Simulation summary

| compound | system | method | remark | reaction energy for dissociation of the molecule into two hydroxyls [eV] |
|---|---|---|---|---|
| one extra water molecule, undissociated or as two hydroxyl groups, in amorphous In-Ga oxide with In:Ga = 1:5 | at a site beside a void where it rests at charge 0 as two hydroxyls, with O bonded to Ga at 1.97 Å, Ga at 2.12 Å, and O bonded to Ga at 1.93 Å, In at 2.17 Å | HISS | a learned potential made the glass; not checked against measurements, and a related check on crystals missed; one site in one model | -0.29 |